Calculated properties

ordered Hf₀.₅Zr₀.₅O₂ (space group Pc), aluminum-on-hafnium substitution neighboring a fluorine-on-oxygen substitution (Al_Hf–F_O), polar orthorhombic phase, Hf and Zr in alternate (001) planes, charge +1, spin 1/2, on the O site with 2 Hf and 1 Zr at a mean 2.11 Å, about C1 symmetry, nucleus: Zr with 7 O at 2.02 to 2.43 Å, 2.43 Å from the atom with the most spin by HSE06 (remark: a lower, rearranged state exists; the isotropic part lacks core polarization) => axial ⁹¹Zr hyperfine coupling b (A∥ = a + 2b) 0.37 MHz
monoclinic ZrO2 (space group P21/c), Hf on Zr's site next to interstitial O, charge +1, spin 1/2, about C1 symmetry, nucleus: Zr with 8 O at 2.07 to 2.58 Å, 2.58 Å from the atom with the most spin by PBEsol on HSE06 geometries (remark: this charge is never the stable one; the isotropic part lacks core polarization) => axial ⁹¹Zr hyperfine coupling b (A∥ = a + 2b) 0.06 MHz
zircon-type ZrSiO₄, vacancy on the oxygen sublattice (V_O), charge +1, spin 1/2, about Cs symmetry, nucleus: Zr with 8 O at 2.11 to 2.29 Å, 3.66 Å from the atom with the most spin by PBEsol on HSE06 geometries (remark: this charge is never the stable one; the isotropic part lacks core polarization) => axial ⁹¹Zr hyperfine coupling b (A∥ = a + 2b) -2.47 MHz
wurtzite aluminum nitride (space group P6₃mc), carbon-on-nitrogen substitution neighboring a zirconium-on-aluminum substitution (C_N–Zr_Al), charge -1, spin 1/2, about Cs symmetry, nucleus: Zr with 4 N at 2.09 to 2.78 Å and 1 C at 2.14 Å, part of the defect and with the most spin by HSE06 (remark: hardly checked against measurements for such a metal; the orbital term is left out, and may be large; the isotropic part lacks core polarization) => axial ⁹¹Zr hyperfine coupling b (A∥ = a + 2b) -13.1 MHz
beta-gallium(III) oxide (space group C2/m), calcium-on-gallium substitution neighboring a zirconium-on-gallium substitution (Ca_Ga–Zr_Ga), charge +1, spin 1/2, on the Ga site with 6 O at a mean 2.00 Å and the Ga site with 6 O at a mean 2.00 Å, about C1 symmetry, nucleus: Zr with 6 O at 1.96 to 2.18 Å, part of the defect, 5.15 Å from the atom with the most spin by r2SCAN on HSE06 geometries (remark: the isotropic part lacks core polarization; in a test radical the isotropic part was over 25% off the all-electron value) => axial ⁹¹Zr hyperfine coupling b (A∥ = a + 2b) -0.04 MHz